Computed values

Formula  Symmetry  Case  Functional  Result
Be3CdS3Se  P3m1  -  GGA-PBEsol  Debye temperature from elastic constants 419.3 K
VBiS4  P-6m2  ferromagnetic  GGA-PBE  net magnetization 0.1 μB per atom
WTa5N3  Cm  (100) biaxial strain, ε = -2%  PET-OMAD-S (machine-learned potential)  energy relative to the unstrained structure 14.94 meV atom⁻¹; avg. in-plane stress (+ = tension) -9.905 GPa
CrNaS2O8  C2/m  -  r²SCAN  max. atomic spin moment ms 2.870 μB